First-principles data

According to GGA-PBE, Mn2CuAuIn8 (P422) (remark: not the ground state) has a magnetization M of 0.53 μB per atom.
At the GGA-PBEsol level, the CoRu3 (100) surface (No. 44) (4.0 Å film) shows a magnetization M of 0.45 μB per atom.